{"formula": "O3 Pb1 Se1", "case": "isolated sheet", "xc": "DFT-PBEsol", "CBM depth below vacuum [eV]": 2.25}
{"formula": "tetragonal O2 Si1", "sg": "No. 82", "xc": "DFT-PBE", "remark": "doubtful", "hole conductivity effective mass (directional harmonic mean) [m0]": 4.012}
{"formula": "orthorhombic SrY2CoO5 (strontium yttrium cobalt oxide)", "sg": "No. 71", "xc": "DFT-PBEsol", "DOS within ~0.2 eV of E_F [states/eV per atom]": 0.180, "spin polarization near E_F [%]": -51.17, "Hill-averaged shear modulus G_H [GPa]": 61.95, "Young's modulus E in the Hill approximation [GPa]": 162.8, "Poisson's ratio (Voigt–Reuss–Hill average)": 0.314, "polycrystalline longitudinal sound velocity [km/s]": 6.260}
{"formula": "orthorhombic PbBi2ZrO6 (lead bismuth zirconium oxide)", "sg": "No. 25", "xc": "DFT-r2SCAN", "remark": "doubtful", "hole conductivity effective mass (directional harmonic mean) [m0]": 1.199}
{"formula": "ZnSnN2", "sg": "R-3m", "case": "on the lattice of ZnGeN2", "xc": "PBE+D3(BJ)", "theoretical direct gap E_g,dir [eV]": 1.362}
{"formula": "cubic MoO3", "case": "using the ReO3 cell parameters", "xc": "DFT-r2SCAN", "remark": "doubtful: two programs disagree under PBEsol", "elastic constant C11 [GPa]": 641.7, "Poisson's ratio (Voigt–Reuss–Hill average)": 0.287, "polycrystalline longitudinal sound velocity [km/s]": 9.713}
{"formula": "rhombohedral GaAlO3 (gallium aluminum oxide)", "sg": "No. 161", "case": "under biaxial strain of +1.5% in the (0001) plane, other dimensions fixed", "xc": "DFT-PBEsol", "mean nearest-neighbour distance [Å]": 1.907, "shortest O–neighbor distance in the first coordination shell [Å]": 1.900, "largest O–ligand distance in the first coordination shell [Å]": 2.113}
{"formula": "1T-SnSe2", "sg": "P-3m1", "experimental value": "formation enthalpy = -124.7 kJ/mol (298 K)", "xc": "DFT-r2SCAN", "remark": "doubtful: it includes the strain energy of another functional's geometry", "E_f [eV/atom]": -0.41}
{"formula": "Cd6S3Se2Te", "sg": "Cm", "case": "+1.6% uniaxial strain along [010], other dimensions held", "xc": "DFT-PBEsol", "strain energy [meV/atom]": 1.288, "uniaxial tensile stress (negative in compression) [GPa]": 1.198}
{"formula": "tetragonal BiAlO3 (bismuth aluminum oxide)", "sg": "No. 140", "xc": "revPBE", "theoretical direct gap E_g,dir [eV]": 1.778}
{"formula": "hexagonal LaCl3", "case": "-0.8% (0001) biaxial strain", "xc": "PET-MAD-S 1.6 (machine-learned potential)", "strain energy [meV/atom]": 0.436, "mean in-plane stress (negative in compression) [GPa]": -0.308}
{"formula": "tetragonal KGaSe2 (potassium gallium selenide)", "sg": "No. 122", "case": "+1.6% (001) biaxial strain", "xc": "DFT-PBEsol", "theoretical direct gap E_g,dir [eV]": 1.584}